Computed values

1. Ag3AsS4 in Pmn2_1, orthorhombic: HSE06 hybrid DFT enthalpy of formation -0.18 eV/atom
2. In5Ga2AsSb6 in Cm: PET-OMat-S (machine-learned potential) enthalpy of formation -0.12 eV/atom
3. ordered Zr0.75Ti1.25CdAu in Pm, monoclinic: PET-OMat-S (machine-learned potential) enthalpy of formation -0.24 eV/atom
4. ordered Mg0.25Zn0.25Cd0.25Hg0.25Te in I-4, tetragonal: HSE06 hybrid DFT enthalpy of formation -0.62 eV/atom
5. CsAu2F7 in C2/c, monoclinic: r2SCAN meta-GGA enthalpy of formation -1.65 eV/atom
6. Ti2WAl in P4/mmm: r2SCAN meta-GGA enthalpy of formation -0.30 eV/atom
7. L21 GdAu2In: MS-PBEl (remark: doubtful: it includes the strain energy of another functional's geometry) enthalpy of formation -0.74 eV/atom
8. Cu3InP2O8 in C2/m, monoclinic: HSE06 hybrid DFT enthalpy of formation -1.64 eV/atom
9. La2Y3 in R-3m, rhombohedral: HSE06 hybrid DFT (remark: doubtful: it includes the strain energy of another functional's geometry) enthalpy of formation 0.03 eV/atom
10. LiCu3ZrSe4 in P-43m, cubic: SevenNet-0 (machine-learned potential) enthalpy of formation -0.72 eV/atom
11. KAlSeTe in I2_12_12_1, orthorhombic: HSE06 hybrid DFT enthalpy of formation -1.06 eV/atom
12. Hf2VTe6 in C2/m, monoclinic: rVV10 enthalpy of formation -0.55 eV/atom
13. TaVO5 in Pnma, orthorhombic: TPSS (remark: doubtful: it includes the strain energy of another functional's geometry) enthalpy of formation -2.60 eV/atom
14. CdGe2O5 in P-1, triclinic: r2SCAN meta-GGA enthalpy of formation -1.70 eV/atom
15. Cu7GaSi2 in I4/mmm: DFT (PBEsol) enthalpy of formation -0.03 eV/atom
16. NbNi2 in P6_3/mmc, hexagonal: r2SCAN meta-GGA enthalpy of formation -0.18 eV/atom
17. KOsOBr4 in C2/m, sheet, 1 layer: HSE06+D3(BJ) (remark: doubtful: it includes the strain energy of another functional's geometry) enthalpy of formation -0.88 eV/atom
18. Ru2CuAl6 in C2/m, monoclinic: r2SCAN meta-GGA enthalpy of formation -0.53 eV/atom
19. Li2InSbSe4 in I-4m2: PET-MAD-S 1.6 (machine-learned potential) enthalpy of formation -0.82 eV/atom
20. Ti3TaIn2 in P4/mmm, tetragonal: DFT (PBEsol) enthalpy of formation -0.18 eV/atom
21. Ba8Mg in I4/mmm, tetragonal: PET-OMat-S (machine-learned potential) enthalpy of formation 0.03 eV/atom
22. ordered Sn0.125Si0.875C in Pmm2, orthorhombic: r2SCAN+SOC enthalpy of formation -0.16 eV/atom
23. TiAlV2C4 in C2/m, monoclinic: r2SCAN-L (remark: doubtful: it includes the strain energy of another functional's geometry) enthalpy of formation -0.46 eV/atom
24. ScMnGe in P4/nmm, tetragonal: DFT-LDA (remark: doubtful: it includes the strain energy of another functional's geometry) enthalpy of formation -0.59 eV/atom